DFT results

Task: estimate the DFT-HSE06 result for Y3CNF2 in R3m.
Answer: volume 14.8 Å³/atom

Task: estimate the DFT-PBE result for Ni5PtBe4 in P4/nmm.
Answer: volume 9.8 Å³/atom